{"formula": "OH-terminated amorphous SiO2 (4.1 OH nm⁻²)", "case": "(benzene)(1,3-cyclohexadiene)ruthenium adsorbed on a full inhibitor layer of bis(dimethylamino)dimethylsilane (bound by SiMe2(NMe2)2 + H* → SiC4H12N* + C2H7N; 2.1 per nm²), 1.45 nm² surface unit cell, gas-phase pressure of 10 Pa", "xc": "transition-state theory on r²SCAN+rVV10", "remark": "not checked against measurements; one patch of a glass that a learned potential made; the slab has a lower form; with estimated vibrations", "lg θ_eq for molecular adsorption at 250 °C, with no reactions considered": -7.5}